* orthorhombic LaY3C8 [Immm, no. 71]: MACE-MPA-0 (machine-learned potential) shear sound speed (polycrystalline) 2.609 km/s, elastic Debye temperature θ_D 355.7 K